Calculated properties

r2SCAN+rVV10 run on CsTa8Ru4S2 (Cmcm) finished: crystallographic density Dx = 11.21 g/cm³, decomposition energy (negative if stable) = 187 meV per atom, energy of cohesion = 7.15 eV atom⁻¹, N(EF) = 0.72 per eV per atom
r²SCAN run on BaAl2As2 (P6_3/mmc) finished: crystallographic density Dx = 4.27 g/cm³, N(EF) = 0.019 per eV per atom
r²SCAN run on Zr2TlO (P-3m1) finished: crystallographic density Dx = 9.22 g/cm³, decomposition energy (negative if stable) = 228 meV per atom, energy of cohesion = 5.37 eV atom⁻¹, N(EF) = 0.51 per eV per atom
r²SCAN run on Ca2LaHf6N9 (P-31m) finished: crystallographic density Dx = 10.21 g/cm³, energy of cohesion = 6.79 eV atom⁻¹, N(EF) = 0.221 per eV per atom
r2SCAN+D4 run on GaGeS2 (P-3m1) finished: crystallographic density Dx = 3.99 g/cm³, decomposition energy (negative if stable) = 71 meV per atom
HSEsol run on Ag15MgCd8AlGe7Se32 (P1) finished: crystallographic density Dx = 5.65 g/cm³, decomposition energy (negative if stable) = 23 meV per atom
r2SCAN+rVV10 run on Be2SnSiAs4 (Pc) finished: crystallographic density Dx = 4.73 g/cm³, decomposition energy (negative if stable) = 21 meV per atom, energy of cohesion = 3.79 eV atom⁻¹
r²SCAN run on NaBiTe2 (R-3m) finished: crystallographic density Dx = 6.13 g/cm³, decomposition energy (negative if stable) = -57 meV per atom, energy of cohesion = 2.62 eV atom⁻¹
r²SCAN run on Y2Ti2Si2O11 (P21/c) finished: crystallographic density Dx = 4.20 g/cm³, decomposition energy (negative if stable) = 93 meV per atom, energy of cohesion = 6.77 eV atom⁻¹
r2SCAN+rVV10 run on CsBaTa3Ru8In2Sn5 (Pmm2) finished: crystallographic density Dx = 8.89 g/cm³, decomposition energy (negative if stable) = 67 meV per atom, energy of cohesion = 5.56 eV atom⁻¹, N(EF) = 0.21 per eV per atom
r²SCAN run on InZr3N2 (P6_3/mmc) finished: crystallographic density Dx = 7.39 g/cm³, decomposition energy (negative if stable) = 26 meV per atom, energy of cohesion = 6.28 eV atom⁻¹, N(EF) = 0.48 per eV per atom
r²SCAN run on MgZrN2 (I41/amd) finished: crystallographic density Dx = 5.21 g/cm³, decomposition energy (negative if stable) = -112 meV per atom, energy of cohesion = 5.85 eV atom⁻¹
r²SCAN run on ZrW2B3 (Cmcm) finished: crystallographic density Dx = 12.19 g/cm³, decomposition energy (negative if stable) = 131 meV per atom, energy of cohesion = 7.23 eV atom⁻¹, N(EF) = 0.30 per eV per atom
LDA run on Ac2Pd6Si (Pmmn) finished: crystallographic density Dx = 11.16 g/cm³, decomposition energy (negative if stable) = -22 meV per atom, N(EF) = 0.30 per eV per atom
r²SCAN run on lead dioxide (R-3m) finished: crystallographic density Dx = 9.75 g/cm³, energy of cohesion = 3.69 eV atom⁻¹, N(EF) = 0.009 per eV per atom [expt.: PbO2 (P42/mnm): density = 9.3 g/cm³, cohesive energy = 970.7 kJ/mol (standard enthalpy of atomisation at 298 K)]
r2SCAN+D4 run on Lu2C (R-3m) finished: crystallographic density Dx = 9.82 g/cm³, decomposition energy (negative if stable) = -81 meV per atom, N(EF) = 0.42 per eV per atom